Compound	System	Functional	Remark	Result
F_O in amorphous In-Ga oxide (In:Ga = 3:1)	O site with bond lengths of 1.89, 1.98 Å (O–Ga) and 2.15, 2.45 Å (O–In) before defect formation, ε_F at the CBM, μ = ½E(F2) and ½E(O2)	DFT-HSE06	a learned potential made the glass; not checked against measurements; one site in one model	ΔE_f (charge +1) -1.03 eV; ΔE_f (charge -1) 2.15 eV
CH2OH adsorbate on Ru(10-15)	-	r2SCAN+rVV10//rev-vdW-DF2	the same calculation in rev-vdW-DF2 missed its lab check	ΔE_f (vs. CH4(g), H2O(g), H2(g)) 0.32 eV
interstitial O in amorphous In2O3	at a site where it rests at charge 0 as a peroxide ion, with O bonded to In at 2.13 Å, In at 2.32 Å, and O bonded to In at 2.18 Å, In at 2.20 Å, In at 2.47 Å, Fermi level at the conduction band minimum, against ½O2	DD-PBE0	a learned potential made the glass; not checked against measurements, and a related check on crystals missed; one site in one model	ΔE_f (charge 0) 1.19 eV; ΔE_f (charge -2) -1.30 eV
interstitial O in amorphous InGaZnO4	at a site where it rests at charge 0 as a peroxide ion, with O bonded to Ga at 1.95 Å, Ga at 2.16 Å, and O bonded to Zn at 1.99 Å, Ga at 2.03 Å, Fermi level at the conduction band minimum, against ½O2	DD-PBE0	a learned potential made the glass; not checked against measurements, and a related check on crystals missed; one site in one model; includes a lasting rearrangement of the glass	ΔE_f (charge -2) -1.41 eV